{"compound": "Ga6Fe6Zr", "space_group": "Immm", "method": "r2SCAN", "net magnetic moment μ [μB/atom]": 1.07}
{"compound": "LiZnP", "space_group": "F-43m", "method": "r2SCAN", "net magnetic moment μ [μB/atom]": 0.00}
{"compound": "Bi2Ga2Y5", "space_group": "Cmce", "method": "r2SCAN", "remark": "the magnetic order is undecided", "net magnetic moment μ [μB/atom]": 0.11}
{"compound": "ordered Ga1.75Al0.25O3", "space_group": "P-1", "method": "r2SCANh", "net magnetic moment μ [μB/atom]": 0.00}
{"compound": "thiospinel CuTi2S4", "space_group": "Fd-3m", "method": "r2SCAN+rVV10", "net magnetic moment μ [μB/atom]": 0.10}
{"compound": "ZrGe11N16", "space_group": "Pm", "method": "r2SCANh", "net magnetic moment μ [μB/atom]": 0.00}
{"compound": "Sn2Yb2O7 pyrochlore", "method": "r2SCAN", "remark": "the magnetic order is undecided", "net magnetic moment μ [μB/atom]": 0.18}
{"compound": "Tm4AsS3", "space_group": "Pm-3m", "method": "r2SCAN+rVV10", "remark": "4f moments left out", "net magnetic moment μ [μB/atom]": 0.00}